Computed values

BaGeRuO6 in P312 by DFT-r2SCAN => band gap pressure coefficient -3.4 meV/GPa, calculated derivative of the band gap with respect to ln V 0.31 eV, calculated direct-gap volume deformation potential a_V 0.31 eV, logarithmic derivative of the magnetic moment with respect to volume 0.13, bulk modulus 91.6 GPa
ordered AlAs0.5P0.5 in P-4m2 by DFT-r2SCAN => average Bader volume of Al 6.8 Å3, average Bader volume of As 37.4 Å3, average Bader volume of P 35.7 Å3
Ag6InSn intermetallic in P-6m2 by DFT-r2SCAN => first-neighbor distance r(Ag–Ag) 2.93 Å, Ag–In nearest-neighbor distance 2.96 Å, Ag–Sn nearest-neighbor distance 2.97 Å
LaNiGaN (lanthanum nickel gallium nitride) in P4/nmm by DFT-r2SCAN => principal component of the electric field gradient at the lanthanum site 1.58 ×10²¹ V/m², electric field gradient asymmetry η at the lanthanum nucleus 0.00, La quadrupolar coupling constant C_Q (absolute value) 7.86 MHz, position of the highest-frequency peak in the lanthanum NQR spectrum 1.68 MHz, principal component of the electric field gradient at the nickel site -0.35 ×10²¹ V/m², electric field gradient asymmetry η at the nickel nucleus 0.00
Gd3ONS2 in C2/m by DFT-r2SCAN => AFM–PM transition temperature T_N 12 K, T_MF 17 K, Curie-Weiss temperature θ_CW -28 K, magnon energy bandwidth 1.6 meV, largest spin-wave velocity 0.71 km s⁻¹, smallest spin wave velocity 0.39 km s⁻¹
K2EuWO4(PO4) in Ibca by DFT-r2SCAN => absolute local spin moment on Eu including SOC 5.93 μ_B, net spin moment with SOC 5.98 μB per formula unit
Y3RuSn3 intermetallic in C2/m by DFT-r2SCAN => DOS(E_F) 0.63 per eV per atom
Y2InN (yttrium indium nitride) in Cmcm by DFT-r2SCAN => interband imaginary permittivity ε″ at 3 eV 12, interband imaginary permittivity ε″ at 5 eV 7.4